Calculated properties

Q: What does r²SCAN give for NaLiMgMn$_3$O$_8$ (R3m, #160) (remark: doubtful: it includes the strain energy of another functional's geometry)?
A: The ΔH$_{mix}$ relative to Li$_2$MgMn$_3$O$_8$ (R-3m) and Na$_2$MgMn$_3$O$_8$ (R-3m) is 7.250 meV atom⁻¹.